Relaxed structures from a DFT study of La in place of Al at the 180° domain wall on (10-10) in wurtzite AlN

They can include metastable forms and reference structures, such as a clean host or a free molecule. Learned potentials proposed many of the starting structures, and made any amorphous part.

The defect with the wall at one place (Al215LaN216), relaxed in r2SCAN+rVV10:
432
Lattice="14.9181 0 0 0 12.4148 0 -0.0006 1.5534 24.2525" pbc="T T T"
N 2.709 2.242 0.941
Al 4.629 2.242 0.949
N 7.681 2.243 0.944
N 12.656 2.243 0.949
N 2.711 5.347 0.945
N 7.681 5.346 0.945
N 2.711 8.449 0.945
N 7.681 8.45 0.945
N 2.709 11.555 0.941
Al 4.629 11.554 0.948
N 7.681 11.554 0.944
Al 9.601 11.554 0.95
N 12.656 11.553 0.948
Al 9.601 2.243 0.95
Al 14.574 2.241 0.956
Al 4.631 5.347 0.951
Al 9.601 5.347 0.951
N 12.652 5.348 0.954
Al 14.571 5.35 0.968
Al 4.631 8.449 0.951
Al 9.601 8.449 0.951
N 12.652 8.448 0.954
Al 14.571 8.446 0.968
Al 14.574 11.555 0.956
N 0.241 0.691 1.82
Al 2.128 0.691 1.805
N 5.212 0.691 1.815
Al 7.1 0.691 1.804
N 10.185 0.691 1.816
Al 12.072 0.691 1.807
N 0.241 3.793 1.821
Al 2.128 3.794 1.805
N 5.212 3.794 1.815
Al 7.1 3.794 1.805
N 10.184 3.794 1.817
Al 12.071 3.794 1.809
N 0.242 6.898 1.83
Al 2.128 6.898 1.807
N 5.213 6.898 1.818
Al 7.1 6.898 1.806
N 10.182 6.898 1.819
Al 12.068 6.898 1.812
N 0.241 10.003 1.82
Al 2.128 10.002 1.804
N 5.212 10.003 1.815
Al 7.1 10.002 1.804
N 10.184 10.002 1.817
Al 12.071 10.002 1.808
N 2.72 0.691 3.602
Al 4.615 0.691 3.61
N 7.691 0.691 3.603
Al 9.587 0.691 3.61
N 12.664 0.691 3.605
Al 14.56 0.691 3.613
N 2.72 3.794 3.603
Al 4.615 3.794 3.61
N 7.691 3.794 3.603
Al 9.587 3.794 3.611
N 12.664 3.794 3.607
Al 14.56 3.794 3.614
N 2.721 6.898 3.604
Al 4.616 6.898 3.611
N 7.691 6.898 3.604
Al 9.586 6.898 3.612
N 12.663 6.898 3.609
Al 14.56 6.898 3.618
N 2.72 10.003 3.602
Al 4.615 10.002 3.61
N 7.691 10.002 3.603
Al 9.587 10.002 3.61
N 12.664 10.003 3.605
Al 14.56 10.003 3.612
N 0.233 2.242 4.498
Al 2.129 2.243 4.49
N 5.206 2.242 4.497
Al 7.101 2.243 4.49
N 10.177 2.243 4.498
Al 12.073 2.242 4.492
N 0.233 5.345 4.499
Al 2.129 5.346 4.49
N 5.206 5.346 4.497
Al 7.101 5.346 4.491
N 10.177 5.346 4.498
Al 12.073 5.346 4.493
N 0.234 8.452 4.496
Al 2.13 8.451 4.488
N 5.206 8.451 4.496
Al 7.101 8.45 4.49
N 10.177 8.451 4.497
Al 12.072 8.451 4.491
N 0.233 11.554 4.497
Al 2.129 11.554 4.489
N 5.206 11.554 4.497
Al 7.101 11.554 4.49
N 10.177 11.554 4.497
Al 12.073 11.554 4.491
N 2.728 2.243 6.284
Al 4.614 2.243 6.295
N 7.698 2.243 6.285
Al 9.585 2.243 6.296
N 12.672 2.243 6.286
Al 14.559 2.243 6.295
N 2.728 5.346 6.284
Al 4.615 5.346 6.296
N 7.698 5.346 6.285
Al 9.585 5.346 6.296
N 12.672 5.347 6.286
Al 14.559 5.347 6.295
N 2.73 8.451 6.281
Al 4.615 8.45 6.294
N 7.697 8.45 6.284
Al 9.584 8.45 6.295
N 12.671 8.451 6.283
Al 14.559 8.451 6.29
N 2.728 11.554 6.283
Al 4.615 11.554 6.295
N 7.698 11.554 6.285
Al 9.585 11.554 6.295
N 12.672 11.553 6.285
Al 14.559 11.553 6.294
N 0.226 0.69 7.15
Al 2.144 0.691 7.148
Al 2.144 3.795 7.149
N 0.227 6.902 7.148
Al 2.147 6.9 7.146
Al 12.086 6.9 7.149
N 0.227 10 7.148
Al 2.147 10.001 7.146
Al 12.086 10.001 7.149
N 5.196 0.691 7.157
Al 7.115 0.691 7.151
N 10.167 0.691 7.156
Al 12.087 0.691 7.15
N 0.226 3.795 7.15
N 5.196 3.794 7.157
Al 7.115 3.794 7.152
N 10.167 3.795 7.156
Al 12.087 3.795 7.151
N 5.196 6.899 7.156
Al 7.115 6.899 7.151
N 10.166 6.899 7.155
N 5.196 10.002 7.156
Al 7.115 10.002 7.151
N 10.166 10.002 7.155
Al 0.32 0.688 9.024
N 2.241 0.69 9.027
Al 5.294 0.691 9.034
N 7.213 0.691 9.029
Al 10.266 0.69 9.033
N 12.185 0.69 9.027
Al 0.32 3.798 9.025
N 2.241 3.796 9.027
Al 5.294 3.795 9.034
N 7.213 3.795 9.029
Al 10.266 3.796 9.033
N 12.185 3.796 9.027
Al 0.323 6.906 9.02
N 2.243 6.901 9.025
Al 5.295 6.901 9.033
N 7.213 6.9 9.028
Al 10.265 6.9 9.032
N 12.183 6.902 9.024
Al 0.323 9.995 9.021
N 2.243 10 9.025
Al 5.295 10.001 9.033
N 7.213 10.001 9.028
Al 10.265 10.001 9.032
N 12.183 9.999 9.024
Al 2.821 2.243 9.888
N 4.709 2.243 9.902
Al 7.795 2.243 9.89
N 9.683 2.243 9.898
Al 12.768 2.243 9.885
N 14.655 2.243 9.879
Al 2.826 5.349 9.885
N 4.712 5.348 9.898
Al 7.794 5.348 9.889
N 9.681 5.349 9.898
Al 12.767 5.352 9.882
N 14.654 5.359 9.874
Al 2.824 8.451 9.892
N 4.711 8.45 9.904
Al 7.795 8.45 9.892
N 9.682 8.45 9.902
Al 12.767 8.451 9.889
N 14.657 8.451 9.899
Al 12.767 11.549 9.882
N 14.654 11.542 9.874
Al 2.826 11.552 9.885
N 4.712 11.553 9.899
Al 7.794 11.553 9.889
N 9.681 11.552 9.898
Al 0.328 2.243 11.67
N 2.23 2.243 11.689
Al 5.309 2.243 11.694
N 7.202 2.243 11.688
Al 10.283 2.243 11.691
N 12.178 2.243 11.685
Al 0.341 5.371 11.656
N 2.236 5.352 11.684
Al 5.309 5.352 11.691
N 7.203 5.35 11.687
Al 10.281 5.351 11.69
N 12.172 5.357 11.677
Al 0.337 8.451 11.694
N 2.232 8.451 11.692
Al 5.309 8.451 11.697
N 7.203 8.451 11.69
Al 10.283 8.451 11.694
N 12.178 8.451 11.686
Al 0.341 11.53 11.656
N 2.236 11.549 11.684
Al 5.309 11.55 11.691
N 12.172 11.544 11.677
N 7.203 11.551 11.688
Al 10.281 11.55 11.69
N 14.659 3.83 12.503
N 14.659 13.071 12.503
Al 2.821 3.798 12.577
N 4.721 3.8 12.582
Al 7.796 3.797 12.574
N 9.687 3.796 12.572
Al 12.759 3.805 12.566
Al 2.819 6.899 12.586
N 4.717 6.899 12.588
Al 7.791 6.901 12.584
N 9.69 6.9 12.586
Al 12.763 6.9 12.58
N 14.665 6.9 12.583
Al 2.819 10.002 12.586
N 4.717 10.002 12.588
Al 7.791 10.001 12.584
N 9.69 10.001 12.586
Al 12.763 10.001 12.58
N 14.665 10.001 12.583
Al 2.821 13.104 12.577
N 4.721 13.101 12.582
Al 7.796 13.104 12.574
N 9.687 13.105 12.572
Al 12.759 13.096 12.566
Al 0.319 3.819 14.277
Al 0.319 13.082 14.276
N 2.23 3.783 14.382
Al 5.348 3.809 14.362
N 7.235 3.805 14.372
Al 10.254 3.808 14.369
N 12.136 3.826 14.351
Al 0.331 6.895 14.378
N 2.231 6.892 14.383
Al 5.306 6.9 14.38
N 7.201 6.903 14.377
Al 10.284 6.903 14.378
N 12.182 6.904 14.374
Al 0.331 10.006 14.378
N 2.231 10.009 14.383
Al 5.306 10.001 14.38
N 7.201 9.998 14.377
Al 10.284 9.998 14.378
N 12.182 9.998 14.374
N 2.23 13.118 14.382
Al 5.348 13.092 14.362
N 7.235 13.097 14.372
Al 10.254 13.093 14.369
N 12.136 13.075 14.351
N 14.527 2.243 14.913
Al 2.948 2.243 15.226
N 4.815 2.243 15.222
Al 12.696 2.243 15.185
Al 7.792 2.243 15.284
N 9.705 2.243 15.28
Al 2.823 5.338 15.281
N 4.727 5.342 15.281
Al 12.749 5.347 15.275
N 14.662 5.33 15.284
Al 7.802 5.358 15.271
N 9.686 5.359 15.271
Al 2.82 8.451 15.274
N 4.717 8.451 15.277
Al 7.793 8.451 15.276
N 9.69 8.451 15.277
Al 12.766 8.451 15.277
N 14.668 8.451 15.273
Al 7.802 11.543 15.271
N 9.685 11.543 15.271
Al 2.823 11.563 15.281
N 4.727 11.559 15.281
Al 12.749 11.555 15.275
N 14.662 11.571 15.284
La 0.353 2.243 17.059
N 2.675 2.243 17.069
Al 5.26 2.244 17.071
N 7.197 2.244 17.07
Al 10.309 2.243 17.071
N 12.256 2.243 17.068
N 2.231 5.334 17.078
Al 0.32 5.429 17.1
Al 5.348 5.368 17.069
N 7.235 5.357 17.066
Al 10.255 5.361 17.066
N 12.138 5.378 17.057
Al 0.342 8.451 17.066
N 2.24 8.451 17.067
Al 5.306 8.451 17.07
N 7.203 8.451 17.069
Al 10.278 8.451 17.071
N 12.17 8.451 17.066
Al 0.32 11.472 17.1
Al 5.348 11.534 17.069
N 7.235 11.545 17.066
Al 10.255 11.541 17.066
N 12.137 11.523 17.057
N 2.231 11.568 17.078
Al 2.948 3.835 17.992
N 4.815 3.842 17.997
Al 7.793 3.789 17.965
N 9.705 3.791 17.968
Al 12.698 3.866 18.013
Al 2.825 6.901 17.97
N 4.722 6.902 17.968
Al 7.798 6.907 17.973
N 9.688 6.907 17.977
Al 12.762 6.909 17.969
N 14.659 6.956 17.981
N 14.659 9.945 17.981
Al 2.825 10.001 17.97
N 4.722 9.999 17.968
Al 7.798 9.995 17.973
N 9.687 9.994 17.977
Al 12.762 9.992 17.969
Al 12.698 13.035 18.013
Al 2.948 13.066 17.993
N 4.815 13.059 17.997
Al 7.793 13.113 17.965
N 9.705 13.11 17.969
N 14.531 4.088 18.148
N 14.531 12.813 18.148
N 2.231 3.798 19.75
N 2.231 13.104 19.75
Al 5.347 3.805 19.785
N 7.236 3.798 19.774
Al 10.254 3.798 19.782
N 12.138 3.801 19.803
Al 0.319 3.863 19.837
Al 0.325 6.909 19.779
N 2.231 6.898 19.762
Al 5.306 6.901 19.766
N 7.203 6.901 19.764
Al 10.281 6.902 19.768
N 12.18 6.901 19.766
Al 0.325 9.993 19.779
N 2.231 10.004 19.762
Al 5.306 10.002 19.766
N 7.203 10.001 19.764
Al 10.281 10 19.768
N 12.18 10.002 19.766
Al 0.319 13.039 19.837
Al 5.347 13.097 19.785
N 7.236 13.104 19.774
Al 10.254 13.104 19.782
N 12.138 13.101 19.803
Al 2.827 2.244 20.645
N 4.729 2.244 20.654
Al 7.805 2.244 20.667
N 9.686 2.244 20.675
Al 12.753 2.244 20.659
N 14.662 2.244 20.65
N 4.722 5.35 20.667
Al 2.826 5.351 20.659
Al 7.802 5.356 20.661
N 9.689 5.359 20.669
Al 12.765 5.355 20.674
N 14.66 5.391 20.733
Al 2.821 8.451 20.655
N 4.716 8.451 20.66
Al 7.798 8.451 20.656
N 9.693 8.451 20.665
Al 12.771 8.451 20.662
N 14.664 8.451 20.682
Al 7.802 11.546 20.661
N 9.689 11.543 20.669
Al 12.765 11.547 20.673
N 14.66 11.511 20.734
Al 2.826 11.551 20.66
N 4.722 11.552 20.667
N 2.226 2.244 22.44
N 7.197 8.451 22.448
Al 0.335 2.244 22.463
Al 5.309 2.244 22.461
N 7.195 2.244 22.455
Al 10.286 2.244 22.467
N 12.174 2.244 22.461
N 2.23 5.349 22.455
N 7.197 5.349 22.453
Al 0.342 5.363 22.502
Al 5.31 5.35 22.466
Al 10.282 5.351 22.467
N 12.167 5.353 22.466
Al 0.338 8.451 22.476
N 2.227 8.451 22.45
Al 5.31 8.451 22.459
Al 10.283 8.451 22.463
N 12.171 8.451 22.456
Al 0.342 11.539 22.502
N 12.167 11.55 22.466
N 2.23 11.553 22.455
Al 5.31 11.552 22.466
N 7.197 11.553 22.453
Al 10.282 11.552 22.467
Al 2.809 3.794 23.316
N 4.728 3.795 23.323
Al 7.781 3.797 23.319
N 9.7 3.796 23.326
Al 12.755 3.798 23.324
N 14.677 3.794 23.332
Al 2.813 6.902 23.321
N 4.73 6.902 23.326
Al 7.78 6.901 23.32
N 9.698 6.902 23.327
Al 12.756 6.903 23.33
Al 2.813 10.001 23.321
N 4.73 10.001 23.326
Al 7.78 10.001 23.32
N 9.698 10.001 23.327
Al 12.756 10 23.33
Al 2.809 13.109 23.316
N 4.728 13.107 23.323
Al 7.781 13.106 23.319
N 9.699 13.106 23.325
Al 12.755 13.105 23.324
N 14.677 13.108 23.332
N 14.677 6.91 23.353
N 14.677 9.992 23.353

The defect with the wall at one place (Al215LaN216), relaxed in r2SCAN+rVV10:
432
Lattice="14.9181 0 0 0 12.4148 0 -0.0006 1.5534 24.2525" pbc="T T T"
N 2.727 2.246 0.933
Al 4.646 2.244 0.941
N 7.697 2.244 0.936
Al 9.616 2.244 0.942
N 12.667 2.245 0.933
Al 14.587 2.25 0.929
N 2.727 5.343 0.933
Al 4.646 5.345 0.941
N 7.697 5.345 0.936
Al 9.616 5.345 0.942
N 12.667 5.343 0.934
Al 14.587 5.339 0.929
N 2.726 8.448 0.935
Al 4.645 8.449 0.942
N 7.697 8.45 0.938
N 12.669 8.448 0.935
Al 14.59 8.446 0.933
Al 9.616 8.45 0.943
N 2.726 11.555 0.936
Al 4.645 11.555 0.942
N 7.697 11.554 0.938
Al 9.616 11.553 0.943
N 12.669 11.555 0.936
Al 14.59 11.557 0.933
N 0.256 0.703 1.783
Al 2.144 0.696 1.791
N 5.23 0.693 1.806
Al 7.116 0.692 1.798
N 10.198 0.692 1.807
Al 12.085 0.693 1.794
N 0.254 3.794 1.808
Al 2.143 3.794 1.797
N 5.229 3.794 1.81
Al 7.116 3.794 1.8
N 10.199 3.794 1.812
Al 12.086 3.794 1.8
N 0.256 6.886 1.783
Al 2.144 6.893 1.791
N 5.23 6.896 1.806
Al 7.116 6.896 1.798
N 10.198 6.896 1.807
Al 12.084 6.896 1.794
N 0.256 10.002 1.788
Al 2.142 10.002 1.793
N 5.228 10.002 1.807
Al 7.115 10.002 1.799
N 10.201 10.002 1.81
Al 12.089 10.002 1.797
N 2.738 0.701 3.586
Al 4.63 0.695 3.599
N 7.707 0.694 3.596
Al 9.601 0.695 3.599
N 12.674 0.696 3.593
Al 14.569 0.715 3.565
N 2.733 3.795 3.595
Al 4.628 3.794 3.603
N 7.707 3.795 3.598
Al 9.601 3.794 3.606
N 12.678 3.794 3.601
Al 14.573 3.794 3.603
N 2.738 6.888 3.586
Al 4.63 6.894 3.599
N 7.707 6.895 3.596
Al 9.601 6.894 3.599
N 12.674 6.893 3.593
Al 14.569 6.874 3.565
N 2.732 10.002 3.593
Al 4.627 10.002 3.599
N 7.708 10.002 3.597
Al 9.601 10.002 3.603
N 12.681 10.002 3.597
Al 14.582 10.002 3.579
N 0.252 8.415 4.412
N 0.252 11.589 4.412
N 0.245 2.244 4.492
Al 2.147 2.244 4.489
N 5.22 2.244 4.495
Al 7.119 2.244 4.493
N 10.193 2.243 4.497
Al 12.091 2.243 4.495
N 0.245 5.345 4.492
Al 2.147 5.345 4.489
N 5.22 5.345 4.495
Al 7.119 5.345 4.493
N 10.193 5.346 4.497
Al 12.091 5.346 4.495
Al 2.151 8.44 4.475
N 5.223 8.449 4.481
Al 7.114 8.448 4.482
N 10.189 8.445 4.49
Al 12.089 8.448 4.486
Al 2.151 11.564 4.475
N 5.223 11.555 4.481
Al 7.114 11.556 4.482
N 10.189 11.559 4.49
Al 12.089 11.556 4.486
Al 14.591 8.426 6.185
Al 14.591 11.578 6.185
N 2.728 2.248 6.283
Al 4.626 2.247 6.286
N 7.709 2.247 6.285
Al 9.604 2.244 6.289
N 12.678 2.236 6.292
Al 14.579 2.239 6.286
N 2.728 5.342 6.283
Al 4.626 5.342 6.286
N 7.709 5.342 6.285
Al 9.604 5.345 6.289
N 12.678 5.353 6.292
Al 14.579 5.351 6.286
N 2.774 8.419 6.26
Al 4.656 8.437 6.278
N 7.675 8.441 6.28
Al 9.562 8.436 6.271
N 12.68 8.462 6.291
N 12.68 11.542 6.291
N 2.774 11.585 6.26
Al 4.656 11.567 6.278
N 7.675 11.564 6.28
Al 9.562 11.568 6.271
N 0.383 10.002 6.821
Al 2.214 10.002 7.094
N 10.095 10.002 7.13
Al 11.962 10.002 7.135
N 0.248 0.674 7.193
Al 2.161 0.691 7.184
N 5.225 0.703 7.18
Al 7.108 0.702 7.179
N 10.183 0.686 7.189
Al 12.087 0.682 7.189
N 0.242 3.795 7.182
Al 2.144 3.795 7.186
N 5.22 3.795 7.186
Al 7.117 3.795 7.185
N 10.193 3.795 7.185
Al 12.09 3.795 7.183
N 0.248 6.916 7.193
Al 2.161 6.899 7.184
N 5.225 6.887 7.18
Al 7.108 6.887 7.179
N 10.183 6.903 7.189
Al 12.087 6.907 7.189
N 5.205 10.002 7.189
Al 7.118 10.002 7.192
N 2.772 0.722 8.966
Al 4.655 0.705 8.975
N 7.675 0.701 8.975
Al 9.562 0.712 8.977
N 12.679 0.678 8.987
Al 14.59 0.773 9.008
N 2.74 3.795 8.975
Al 4.632 3.795 8.98
N 7.707 3.795 8.978
Al 9.603 3.795 8.979
N 12.669 3.795 8.976
Al 14.568 3.795 8.975
Al 14.59 6.817 9.008
N 2.772 6.868 8.966
Al 4.655 6.885 8.975
N 7.675 6.889 8.975
Al 9.562 6.878 8.977
N 12.679 6.912 8.987
N 2.653 10.002 8.976
Al 4.601 10.002 8.98
N 7.713 10.002 8.979
Al 9.648 10.002 8.98
N 12.235 10.002 8.978
La 14.559 10.002 8.968
N 10.187 2.247 9.877
Al 12.084 2.245 9.878
N 0.251 2.301 9.89
Al 2.148 2.253 9.878
N 5.223 2.252 9.886
Al 7.112 2.251 9.881
N 0.251 5.289 9.89
Al 2.148 5.337 9.878
N 5.223 5.338 9.886
Al 7.112 5.339 9.881
N 10.187 5.343 9.877
Al 12.084 5.345 9.878
Al 2.212 8.379 9.922
N 10.094 8.403 9.906
Al 11.961 8.41 9.901
N 5.205 8.454 9.877
Al 7.117 8.457 9.873
Al 7.117 11.547 9.873
Al 2.212 11.625 9.922
N 5.205 11.55 9.877
N 10.094 11.601 9.906
Al 11.961 11.594 9.901
N 0.379 8.157 10.057
N 0.379 11.848 10.057
N 2.73 2.244 11.675
Al 4.629 2.246 11.677
N 7.707 2.245 11.672
Al 9.604 2.245 11.675
N 12.679 2.242 11.67
Al 14.585 2.253 11.688
N 2.73 5.346 11.675
Al 4.629 5.344 11.677
N 7.707 5.345 11.672
Al 9.604 5.346 11.675
N 12.679 5.348 11.67
Al 14.585 5.337 11.688
N 2.772 8.445 11.712
Al 4.656 8.448 11.691
N 7.674 8.448 11.683
Al 9.563 8.441 11.694
N 12.678 8.448 11.659
Al 14.591 8.383 11.746
N 2.772 11.56 11.712
Al 4.656 11.557 11.691
N 7.674 11.557 11.683
Al 9.563 11.563 11.694
N 12.678 11.556 11.659
Al 14.591 11.622 11.746
N 0.245 3.795 12.591
Al 2.138 3.795 12.571
N 5.217 3.795 12.573
Al 7.112 3.795 12.565
N 10.194 3.795 12.569
Al 12.089 3.795 12.564
N 0.249 6.855 12.642
Al 2.144 6.891 12.582
N 5.221 6.887 12.578
Al 7.108 6.89 12.57
N 10.188 6.896 12.576
Al 12.083 6.895 12.568
N 0.248 10.003 12.559
Al 2.157 10.003 12.568
N 5.224 10.002 12.584
Al 7.105 10.002 12.576
N 10.181 10.002 12.563
Al 12.082 10.002 12.554
Al 2.144 13.114 12.582
N 5.221 13.117 12.578
Al 7.108 13.115 12.57
N 10.188 13.109 12.576
Al 12.083 13.11 12.568
N 0.25 13.15 12.643
N 12.684 10.003 14.349
N 2.738 3.795 14.366
Al 4.627 3.795 14.372
N 7.713 3.795 14.357
Al 9.6 3.795 14.368
N 12.682 3.795 14.36
Al 14.572 3.795 14.385
N 2.743 6.894 14.375
Al 4.628 6.896 14.376
N 7.713 6.897 14.362
Al 9.6 6.896 14.375
N 12.679 6.897 14.364
Al 14.567 6.883 14.411
N 2.736 10.003 14.37
Al 4.624 10.003 14.376
N 7.715 10.003 14.364
Al 9.601 10.003 14.37
Al 14.574 10.003 14.372
N 2.743 13.112 14.375
Al 4.628 13.11 14.376
N 7.713 13.108 14.362
Al 9.6 13.109 14.375
N 12.679 13.108 14.364
Al 14.567 13.122 14.411
Al 2.154 2.247 15.239
N 5.212 2.246 15.236
Al 7.13 2.245 15.229
N 10.179 2.246 15.235
Al 12.097 2.246 15.23
Al 2.154 5.344 15.239
N 5.212 5.345 15.236
Al 7.13 5.345 15.229
N 10.179 5.345 15.235
Al 12.097 5.344 15.23
Al 2.155 8.449 15.233
N 5.21 8.45 15.234
N 0.233 8.452 15.241
Al 7.129 8.45 15.228
N 10.182 8.451 15.232
Al 12.1 8.453 15.225
N 0.233 11.553 15.241
Al 2.155 11.557 15.233
N 5.21 11.555 15.235
Al 7.129 11.555 15.228
N 10.182 11.554 15.232
Al 12.1 11.553 15.225
N 0.233 2.254 15.262
N 0.233 5.336 15.262
Al 0.339 2.247 17.13
N 2.258 2.245 17.116
Al 5.31 2.244 17.113
N 7.23 2.244 17.106
Al 10.279 2.244 17.113
N 12.199 2.244 17.106
Al 0.339 5.343 17.13
N 2.258 5.346 17.116
Al 5.31 5.347 17.113
N 7.23 5.347 17.106
Al 10.279 5.346 17.113
N 12.199 5.346 17.106
Al 0.336 8.453 17.117
N 2.255 8.451 17.11
Al 5.309 8.451 17.111
N 7.229 8.451 17.105
Al 10.281 8.451 17.11
N 12.201 8.452 17.102
Al 0.336 11.553 17.118
N 2.255 11.555 17.11
Al 5.309 11.555 17.111
N 7.229 11.555 17.105
Al 10.281 11.555 17.11
N 12.201 11.554 17.103
Al 2.842 3.795 17.974
N 4.728 3.795 17.98
Al 7.81 3.795 17.968
N 9.697 3.795 17.979
Al 12.782 3.795 17.969
N 14.668 3.795 17.992
Al 2.84 6.9 17.97
N 4.727 6.899 17.978
Al 7.811 6.899 17.966
N 9.698 6.9 17.976
Al 12.782 6.899 17.965
N 14.669 6.9 17.981
Al 2.838 10.003 17.968
N 4.726 10.003 17.977
Al 7.811 10.003 17.966
N 9.698 10.003 17.976
Al 12.783 10.003 17.966
N 14.669 10.003 17.982
Al 2.84 13.106 17.97
N 4.727 13.106 17.979
Al 7.811 13.106 17.966
N 9.698 13.106 17.977
Al 12.782 13.106 17.966
N 14.67 13.105 17.983
Al 0.351 3.795 19.779
N 2.247 3.795 19.77
Al 5.324 3.795 19.774
N 7.219 3.795 19.766
Al 10.294 3.795 19.773
N 12.189 3.795 19.766
Al 0.35 6.901 19.774
N 2.246 6.9 19.767
Al 5.324 6.9 19.772
N 7.219 6.9 19.764
Al 10.295 6.9 19.771
N 12.19 6.9 19.763
Al 0.35 10.003 19.774
N 2.246 10.003 19.767
Al 5.323 10.003 19.772
N 7.219 10.003 19.764
Al 10.295 10.003 19.771
N 12.19 10.003 19.764
Al 0.35 13.106 19.775
N 2.246 13.106 19.768
Al 5.324 13.106 19.773
N 7.219 13.107 19.765
Al 10.295 13.106 19.772
N 12.19 13.106 19.764
Al 12.781 5.348 20.65
Al 2.837 2.243 20.654
N 4.733 2.243 20.66
Al 7.809 2.243 20.652
N 9.704 2.243 20.659
Al 12.781 2.243 20.651
N 14.677 2.243 20.661
Al 2.838 5.348 20.652
N 4.734 5.348 20.659
Al 7.809 5.348 20.651
N 9.704 5.348 20.658
N 14.676 5.349 20.658
Al 2.837 8.451 20.653
N 4.733 8.451 20.659
Al 7.809 8.451 20.651
N 9.704 8.451 20.658
Al 12.781 8.451 20.65
N 14.677 8.451 20.659
Al 2.837 11.555 20.653
N 4.733 11.555 20.659
Al 7.809 11.555 20.652
N 9.704 11.555 20.659
Al 12.781 11.555 20.651
N 14.677 11.554 20.659
N 2.239 2.244 22.448
N 7.212 2.244 22.447
N 12.181 2.244 22.445
N 2.239 5.348 22.445
N 7.212 5.348 22.445
N 12.18 5.348 22.442
N 2.238 8.451 22.446
N 7.212 8.452 22.446
N 12.182 8.451 22.444
N 2.238 11.555 22.447
N 7.212 11.555 22.446
N 12.182 11.555 22.445
Al 0.351 2.244 22.457
Al 5.325 2.244 22.457
Al 10.295 2.244 22.457
Al 0.351 5.348 22.452
Al 5.326 5.348 22.456
Al 10.295 5.348 22.455
Al 0.351 8.45 22.455
Al 5.325 8.451 22.456
Al 10.295 8.451 22.456
Al 0.351 11.555 22.456
Al 5.325 11.555 22.457
Al 10.296 11.555 22.457
Al 2.824 3.797 23.31
N 4.744 3.796 23.316
Al 7.794 3.796 23.312
N 9.714 3.796 23.317
Al 12.763 3.797 23.308
N 14.683 3.799 23.309
Al 2.825 6.899 23.31
N 4.744 6.899 23.316
Al 7.794 6.899 23.312
N 9.714 6.899 23.317
Al 12.763 6.899 23.308
N 14.683 6.897 23.309
Al 2.823 10.003 23.311
N 4.743 10.003 23.317
Al 7.795 10.003 23.313
N 9.714 10.003 23.318
Al 12.765 10.003 23.309
N 14.684 10.002 23.311
Al 2.823 13.107 23.312
N 4.743 13.107 23.317
Al 7.795 13.107 23.313
N 9.714 13.106 23.319
Al 12.765 13.107 23.31
N 14.684 13.107 23.312
